Task: estimate the r²SCAN result for Sb-for-Si substitution at the commensurate tetragonal MoSi2(110)/β-Si3N4(0001) interface (most compressed Si site, solute density 1/0.53 nm⁻², coincidence cell 3:1, twist 29.9°, ε(Si3N4) = 3.1%, 2.8%) (remark: not checked against measurements; an idealized interface, with no sites tried inside the Si3N4).
Answer: impurity segregation energy with respect to a substitutional lattice site in bulk MoSi2 (negative if bound) -0.60 eV

Q: What does r²SCAN give for Ru substituting for Mo at the (114)[1-10] symmetric tilt grain boundary in C11b MoSi2 (substituting on the most open Mo site, one solute atom per 0.81 nm²) (remark: not checked against measurements)?
A: The impurity segregation energy with respect to a substitutional lattice site in bulk MoSi2 (negative if bound) is -1.07 eV.

Q: What does r²SCAN give for the C-for-Si substitution at the coincidence interface of N-terminated wurtzite AlN(000-1) on tetragonal MoSi2(110) (most compressed Si site, solute density 1/0.71 nm⁻², coincidence cell 4:9, twist 0.1°, ε(AlN) = -2.8%, -3.1%) (remark: not checked against measurements; an idealized interface, with no sites tried inside the AlN; the solute relaxes over 1 Å off that site)?
A: The impurity segregation energy with respect to a substitutional lattice site in bulk MoSi2 (negative if bound) is -1.07 eV.

Task: estimate the RPBE result for Cl on the Mo site at the coincidence interface between tetragonal MoSi2(110) and N-terminated TaN(0001) in the WC structure (one solute atom per 0.71 nm², with TaN strained 2.8% and 2.5% to fit a 4:9 surface-cell match at 0.1° rotation) (remark: not checked against measurements; an idealized interface, with no sites tried inside the TaN).
Answer: lowest segregation energy, referenced to a substitutional site in bulk MoSi2 (negative values favour segregation) -4.29 eV

Task: estimate the PBEsol result for Cl on the Si site at the tetragonal MoSi2(110)/TiN(001) coincidence interface (one solute atom per 1.06 nm², with TiN strained 2.7% and -3.8% to fit a 6:12 surface-cell match at 1.7° rotation) (remark: not checked against measurements; an idealized interface, with no sites tried inside the TiN).
Answer: lowest segregation energy, referenced to a substitutional site in bulk MoSi2 (negative values favour segregation) -2.25 eV